Calculated properties

At the DFT-PBEsol level, a neutral lithium vacancy in TcLiF<sub>6</sub> in Fm-3m, #225 (pure-element reservoirs, 32-atom supercell) shows a formation energy of 4.2 eV.

According to SOGGA11, Ag<sub>3</sub>ZrSc<sub>4</sub> in P4/mmm, #123 has a density of states within about 0.4 eV of the Fermi level of 1.060 states/eV per atom.

At the DFT-PBEsol level, a (11-20)-oriented surface of BeMgSe<sub>2</sub> in P3m1, #156 (film 11.6 angstroms in thickness) shows an electron affinity of 2.9 eV.

At the DFT-r2SCAN level, a (0 0 1)-oriented surface of InY<sub>2</sub>N in Cmcm, #63 (film 4.8 angstroms in thickness) shows a work function of 2.9 eV.

At the MS-B86bl level, a neutral sulfur vacancy (site 2 of 3) in Zn<sub>6</sub>S<sub>5</sub>Se in C222, #21 (pure-element reservoirs, 24-atom supercell) (remark: doubtful: it includes the strain energy of another functional's geometry) shows a formation energy of 3.5 eV.

At the r2SCAN+D3(BJ) level, a (1 1 0)-oriented surface of AlZn<sub>3</sub> in P4/mmm, #123 (film 7.8 angstroms in thickness) shows a work function of 4.5 eV.

According to r2SCAN+rVV10, Au<sub>2</sub>Co<sub>3</sub>Ta<sub>2</sub> in R-3m, #166 (remark: doubtful: a missing or small moment may come from starting with too little spin, or none) has a density of states within about 0.4 eV of the Fermi level of 0.728 states/eV per atom.

According to DFT-PBEsol, Sn<sub>3</sub>Ge<sub>5</sub> in P-43m, #215 has a density of states within about 0.4 eV of the Fermi level of 0.081 states/eV per atom.

According to DFT-PBEsol, In<sub>2</sub>Ti<sub>3</sub> in R-3m, #166 has a bulk modulus of 109 GPa.

At the DFT-r2SCAN level, a film, in (10-10) orientation, of SnMn<sub>3</sub> (~9 Å thick) (remark: doubtful) shows a work function of 4.5 eV.

According to DFT-HSE06, In<sub>3</sub>Se<sub>2</sub> in R-3m, #166 (remark: doubtful: it includes the strain energy of another functional's geometry) has a formation energy of -0.4 eV per atom.

According to MACE-MPA-0 (machine-learned potential), Al<sub>5</sub>CuPt<sub>2</sub> in Cmmm, #65 has a volume of 15 Å³ per atom.

According to PET-OMat-S (machine-learned potential), a copper-for-iron substitution (next to 1 B, 4 Fe, 1 Nb and 4 Ta) in Fe<sub>2</sub>NbTaB<sub>2</sub> in Amm2, #38 (site fraction 1/10) has a substitution energy of 0.5 eV.

At the DFT-HSE06 level, a (1 1 0)-oriented surface of ZnCuNiRh in F-43m, #216 (film 4.1 angstroms in thickness) shows a work function of 4.4 eV.

According to PBEsol+DMFT, Re substituting for Mo in MoSi2 in Pnma (25% Re) has a largest lasting moment of a d shell in the paramagnet of 0.000 μB and a largest instantaneous moment of a d shell of 1.683 μB.

At the WC level, a (0 0 1)-oriented surface of IrSiTe in P2<sub>1</sub>/c, #14 (film 14.5 angstroms in thickness) shows a work function of 4.6 eV.